Calculations on a neutral Li interstitial in VSn4S5Se5 (P3m1) (45-atom cell, from the pure elements) with r2SCAN+D3(BJ) (remark: doubtful: it includes the strain energy of another functional's geometry) yield a defect formation energy of -1.9 eV.
Calculations on a neutral vacant scandium site in Sc₂FeS₄ (I4₁/amd) (28-atom simulation cell, with respect to the elemental phases) with HSE06 (remark: doubtful: it includes the strain energy of another functional's geometry) yield a defect formation energy of 7.8 eV.
With LDA, we obtain for a neutral vacant phosphorus site (site 6 of 6) in InGa₄BP₆ (P1) (24-atom simulation cell, with respect to the elemental phases) (remark: doubtful: it includes the strain energy of another functional's geometry) a defect formation energy of 1.7 eV.
With HSE06, we obtain for a neutral C vacancy (next to 2 Al, 1 Ti and 3 V) in TiAlV2C4 (P-1) (32-atom cell, from the pure elements) (remark: doubtful: it includes the strain energy of another functional's geometry) a defect formation energy of -0.6 eV.
Calculations on a neutral As vacancy (site 1 of 2) in Ga6PAs5 (P31m) (36-atom cell, from the pure elements) with PET-OMat-S (machine-learned potential) yield a defect formation energy of 2.9 eV.
Calculations on a neutral vacant vanadium site in kagome potassium vanadium antimonide (27-atom simulation cell, with respect to the elemental phases) with mBEEF (remark: doubtful: it includes the strain energy of another functional's geometry) yield a defect formation energy of 1.6 eV.
With PBEsol, we obtain for a neutral Pb vacancy in MgPb2S3 (Immm) (30-atom cell, from the pure elements) a defect formation energy of 2.0 eV.
Calculations on a neutral Au vacancy in Ca4PdAu2Ag (R-3m) (32-atom cell, from the pure elements) with PBEsol yield a defect formation energy of 1.5 eV.
With PBEsol, we obtain for a neutral vacant gold site in PtPd₆Au₂ (C2/m) (36-atom simulation cell, with respect to the elemental phases) a defect formation energy of 1.5 eV.
With HSE06, we obtain for a neutral Cd interstitial in Cd2BiAsO6 (Cmc21) (40-atom cell, from the pure elements) (remark: doubtful: it includes the strain energy of another functional's geometry) a defect formation energy of 3.3 eV.
With MACE-MPA-0 (machine-learned potential), we obtain for a neutral vacant oxygen site (site 2 of 4) in LiScAs₂O₇ (C2) (33-atom simulation cell, with respect to the elemental phases) a defect formation energy of 2.3 eV.
With HSE06, we obtain for a neutral Li vacancy in Na2LiRhH6 (P-3m1) (60-atom cell, from the pure elements) (remark: doubtful: it includes the strain energy of another functional's geometry) a defect formation energy of 4.8 eV.
With LDA, we obtain for neutral antisite titanium on the aluminum sublattice in CuAlTiS₄ (Imma) (28-atom simulation cell, with respect to the elemental phases) (remark: doubtful: it includes the strain energy of another functional's geometry) a defect formation energy of -1.2 eV.
With r2SCAN+SOC, we obtain for a neutral Al-on-Zn antisite (12-fold site) in Au2Zn2Al (P2/c) (30-atom cell, from the pure elements) (remark: doubtful: it includes the strain energy of another functional's geometry) a defect formation energy of -0.4 eV.
With HSE06, we obtain for a neutral nitrogen interstitial in ZrPd₂Si₂ (I4/mmm) (25-atom simulation cell, with respect to the elemental phases) (remark: doubtful: it includes the strain energy of another functional's geometry) a defect formation energy of 0.6 eV.
Calculations on a neutral Te-on-Cd antisite (site 2 of 4) in Cd4Zn3S5Te2 (R3m) (42-atom cell, from the pure elements) with GAM (remark: doubtful: it includes the strain energy of another functional's geometry) yield a defect formation energy of 3.1 eV.